Simulation summary

Y3PN5 in I4/mcm, no. 140 was studied in DFT-HSE06, where its calculated energy band gap equals 0.00 eV. AgZn4Al5 in C2/m, no. 12 was studied in DFT-r2SCAN, where its formation energy from the elements equals 0.05 eV atom⁻¹.